Calculated properties

Compound & Symmetry & System & Theory & Remark & Result \\
\hline
non-crystalline In$_{2}$O$_{3}$ & - & O atom (bonded to 4 In; 3.20 Å from the defect) at interstitial H (charge -1; as H on metal; nearest metals In at 1.9 Å, In at 2.7 Å, In at 2.9 Å, In at 3.1 Å and In at 3.2 Å) & r2SCAN & such values missed their lab check; a learned potential made the glass; usually not the lowest form at this charge & oxygen-17 quadrupolar coupling C_Q 4.03 MHz; quadrupolar asymmetry parameter η$_{Q}$ 0.32 \\
cubic Al2 Au1 & Fm$\bar{3}$m & Ca diffusion via vacancies, on Al's site, paired with a vacancy of Al & optB86b-vdW on r²SCAN geometries & not checked against measurements; activation energies built on it missed their lab check & activation energy for migration in three dimensions 1.14 eV; peak energy of the highest impurity–vacancy exchange step, measured from the most strongly bound impurity–vacancy pair 1.14 eV \\
Al(CH$_{3}$)$_{3}$(ads) → Al(CH$_{3}$)$_{2}$(ads) + CH$_{3}$(ads) on Pt(111) & - & - & harmonic transition-state theory on r²SCAN+rVV10//rev-vdW-DF2 & the same calculation in rev-vdW-DF2 missed its lab check on barriers; a reactant or product has no intact minimum; further bonds break past the saddle & log10 γ at 300 °C, γ = reaction probability per gas-surface collision 0.0 \\
reaction SiH$_{3}$Cl* → SiH$_{2}$Cl* + H* on Co/Si-terminated CoSi(100) precovered with 1.9 (EtCp) per nm² & - & 1.56 nm² cell & optB88-vdW//rev-vdW-DF2 & not checked against measurements; it may split as it lands & reaction energy relative to isolated adsorbed species, without coadsorbate interactions 0.12 eV \\